First-principles data

r²SCAN+rVV10 with HSE06 band edges predicts that In vacancy in ScInSe2 (R3m) (in the growth that favours it most) has a formation energy with Fermi level at valence band top (charge 0) of 0.00 eV and a formation energy with Fermi level at valence band top (charge -1) of 0.00 eV.
r²SCAN with HSE06 band edges gives O_P in BeSiAsP (No. 9) (under the most favorable growth conditions for the defect) a formation energy with Fermi level at valence band top (charge +1) of 2.44 eV, a formation energy with Fermi level at valence band top (charge 0) of 3.49 eV and a formation energy with Fermi level at valence band top (charge -1) of 4.74 eV.